formula	symmetry	functional	formation energy [eV/atom]
BaSr$_3$Au$_4$Sb$_4$	C2/m, no. 12	PET-OMat-S (machine-learned potential)	-0.89